Formula & Symmetry & Case & Method & Remark & Result & observed \\
\hline
BiAlS$_2$ & C2/c & - & HSE & - & formation energy -0.84 eV/atom & - \\
BTeF & Amm2 & - & PBEsol+D3(BJ) & doubtful: it relaxed to a cell whose proportions differ from the given one's by over 8% & bulk modulus B$_0$ 16 GPa & - \\
Al$_5$N$_2$As$_2$Sb & R3m & on the lattice of Ga5N2As2Sb & vdW-DF-cx & doubtful & DOS near E$_F$ (about ±0.2 eV) 0.079 states/eV per atom & - \\
Sr6AsN & C2/m & -2% uniaxial strain along [100] & r²SCAN & - & DOS near E$_F$ (about ±0.2 eV) 0.759 states/eV per atom; elastic strain energy 1.760 meV/atom; uniaxial stress σ (positive in tension) -0.609 GPa & - \\
ZnCd$_2$O$_3$ & Cc & at 10 GPa & r²SCAN & - & volumetric mass density 8.258 g/cm^3; average nearest-neighbor distance ⟨d$_{NN}$⟩ 2.137 Å; d$_{min}$(Zn–first shell) 2.016 Å; distance from Zn to its farthest first-shell neighbor 2.259 Å; relative volume change -22.35 % & - \\
CaLiTeI & R3m & - & LDA & - & mean atomic volume 36.4 A^3/atom & - \\
GaIn$_2$ScN$_4$ & C2/m & -1.5% biaxial strain in the (010) plane & r²SCAN & - & distance from Ga to its farthest first-shell neighbor 2.180 Å; strain along the (010) plane normal 0.932 % & - \\
AlGaScN$_3$ & Imm2 & - & GGA-PBEsol & - & lowest zone-center optical phonon frequency (negative if imaginary) 159.7 cm-1; average electronic part of the relative permittivity 7.922; zero-frequency electronic refractive index (directional average) 2.814 & - \\
Ni$_5$Hf & F$\bar{4}$3m & - & SevenNet-0 (machine-learned potential) & - & lowest zone-center optical phonon frequency (negative if imaginary) 72.78 cm-1 & - \\
GeSi$_5$ & I$\bar{4}$m2 & -3% uniaxial strain along [110] & HSE & - & calculated E$_g$ 0.69 eV & - \\
PbSnBe$_2$PAs$_3$ & P1 & - & HSE & - & mean atomic volume 22.0 A^3/atom & - \\
HgZn$_2$AsI$_3$ & Pm & - & PET-OMAD-S (machine-learned potential) & - & formation energy -0.43 eV/atom & - \\
NbGdO$_4$ & I4$_1$/amd & on the lattice of GdVO4 & GGA-PBEsol & - & average nearest-neighbor distance ⟨d$_{NN}$⟩ 1.885 Å; mean distance between the niobium site and the 4 closest atoms 1.815 Å & - \\
Re3Ru5 & P-6m2 & - & GGA-PBEsol & - & intrinsic resistivity at 300 K 10.7 μΩ cm & - \\
cesium zinc hydride (Cs2ZnH4) & I4/mmm, #139 & - & TPSS & - & mean atomic volume 18.7 A^3/atom & - \\
Al2Ga2PAs3 & Pmm2 & - & PET-OMAD-S (machine-learned potential) & - & formation energy -0.39 eV/atom & - \\
CaSF6 & C2 & - & GGA-PBEsol & doubtful & m$_e$* 3.29 m_e & - \\
TlSe-type In$_{0.5}$Ga$_{0.5}$Te & - & - & r²SCAN & without LO-TO splitting & ω$_{max}$(Γ) 226 cm-1 & - \\
chalcopyrite CdSiP$_2$ & - & - & SCAN+rVV10 & - & formation energy -0.26 eV/atom & formation enthalpy = -108.8 kJ/mol, or -0.2819 eV/atom \\
ZrSi$_3$C$_4$ & P$\bar{4}$m2 & - & GFN1-xTB (tight binding) & without LO-TO splitting & ω$_{max}$(Γ) 715 cm-1 & - \\
PdCaO$_3$ & Cmcm & - & GGA-PBEsol & - & elastic Debye temperature θ$_D$ 543.2 K & - \\
ordered TiTa$_{0.5}$Nb$_{1.5}$ & Cmmm & - & HSE & - & elastic Debye temperature θ$_D$ 267.2 K & - \\
AgNa$_2$I$_3$ & Immm & - & LDA & - & average electronic part of the relative permittivity 4.561; zero-frequency electronic refractive index (directional average) 2.136 & - \\
Ta$_3$TiSi$_2$ & Fmm2 & - & r²SCAN & - & electron-phonon coupling constant λ 0.432; electronic mean free path ℓ at room temperature 4.290 nm & - \\